Calculated properties

1. Hf₃SSe₅ (P31m): vdW-DF2 bulk modulus 29 GPa
2. SrCd2Sn2 (P21/m): PBEsol bulk modulus 48 GPa
3. MgGaF5 (P-1): PBEsol bulk modulus 36 GPa
4. MnPd₂ (Cmcm), on the lattice of MnFe2: PBEsol bulk modulus 777 GPa
5. AgGa4AlSe8 (P-42m), on the lattice of AgIn4AlSe8: MACE-MPA-0+D3(BJ) (machine-learned potential) bulk modulus 18 GPa
6. In₄GaN₅ (I-4): r²SCAN bulk modulus 150 GPa
7. ZrMnPd6 (P4/mmm): MACE-MPA-0 (machine-learned potential) bulk modulus 155 GPa
8. NbRh₂Co (Ama2): PET-OMat-S (machine-learned potential) bulk modulus 219 GPa
9. Ni₄CoAl₅ (P4/mmm): SevenNet-0 (machine-learned potential) bulk modulus 172 GPa
10. Cr₃Au (Pm-3n): PET-OMat-S (machine-learned potential) bulk modulus 150 GPa
11. Mn₂Ru₄SiGe (P4/mmm): SevenNet-0 (machine-learned potential) bulk modulus 247 GPa
12. Ni₂AgRu₄ (Imm2): PET-OMat-S (machine-learned potential) bulk modulus 202 GPa
13. Ti3WRu3Co (P4mm): PBEsol bulk modulus 234 GPa
14. PdIn (P6/mmm): MACE-MPA-0 (machine-learned potential) bulk modulus 82 GPa
15. Sr₂Ni₄Mg₃Zn₃ (P2/m): PET-OMat-S (machine-learned potential) bulk modulus 60 GPa
16. Mg₂CoAl (P6₃/mmc): PET-OMat-S (machine-learned potential) bulk modulus 71 GPa
17. Pb₄SnSeTe₄ (I4/mmm): SevenNet-l3i5 (machine-learned potential) bulk modulus 39 GPa
18. Al₅NPAs₃ (Imm2): GFN1-xTB (tight binding) bulk modulus 71 GPa
19. SrCaIr₂Al₆ (Amm2): PET-OMat-S (machine-learned potential) bulk modulus 75 GPa
20. CuPbF₆ (P3): SevenNet-0 (machine-learned potential) (remark: doubtful: it relaxed to a cell whose proportions differ from the given one's by over 8%) bulk modulus 18 GPa
21. Ni₃In (I4/mmm): r²SCAN bulk modulus 175 GPa
22. CdIrF6 (R-3): SevenNet-0 (machine-learned potential) bulk modulus 16 GPa
23. Mg2GeO4 (Fd-3m): SevenNet-0 (machine-learned potential) bulk modulus 158 GPa [experiment: bulk modulus 179 GPa (spinel, single crystal, 298 K, adiabatic)]
24. Sc₂Ir₄SnGe (P4/nmm): PBEsol bulk modulus 210 GPa